First-principles data

Antisite magnesium on the antimony sublattice in Mg4Sb2O9 in P-3c1, trigonal (in the growth that favours it most) was studied in r2SCAN with HSE06 band edges (remark: further charges may be stable), where its E_form at the VBM (q = -2) equals 9.38 eV and its E_form at the VBM (q = -3) equals 12.90 eV.